DFT results

crystal; symmetry; system; functional; DOS within ~0.4 eV of EF [states/eV per atom]
trigonal NiRu; P3m1; Ni-site Cu (Cu_Ni) (site 3 of 4), 25% Cu doping; optB86b-vdW; 1.215